Calculated properties

compound, symmetry, theory, max ν_NQR(¹²¹Sb) [MHz]
SbBr3, Pnma, r2SCAN+D4, 83.0